First-principles data

Within r2SCAN+rVV10, monoclinic Mo4S6TeSe in Pm (remark: doubtful: it includes the strain energy of another functional's geometry) is found to have a formation energy from the elements of -0.90 eV per atom.
monoclinic Cs2Au2SeS5 in C2 was studied in BLYP, where its mean atomic volume equals 33.6 Å³ per atom.
tetragonal Sr2ZrPd3Sb4 (strontium zirconium palladium antimonide) in P-4m2 was studied in LDA, where its formation energy from the elements equals -0.81 eV per atom.
Within MS-PBEl, monoclinic Ga4Al4AsPSb6 in Cm (at a pressure of 6 GPa) is found to have a DOS near E_F (about ±0.4 eV) of 0.040 states/eV per atom.